{"compound": "NiAl", "space_group": "Pm-3m", "system": "free-standing 4.05 nm thick (110) film, 20 atomic layers, 300 K, current along [001], by projection on atomic spheres", "method": "DFT (r2SCAN)", "G_layer/G_total (ballistic, layer 1 from the top, Al/Ni) [%]": 6.1, "G_layer/G_total (ballistic, layer 2 from the top, Al/Ni) [%]": 5.1, "G_layer/G_total (ballistic, layer 3 from the top, Al/Ni) [%]": 5.2, "G_layer/G_total (ballistic, layer 4 from the top, Al/Ni) [%]": 4.8, "G_layer/G_total (ballistic, layer 5 from the top, Al/Ni) [%]": 4.6, "G_layer/G_total (ballistic, layer 6 from the top, Al/Ni) [%]": 4.8}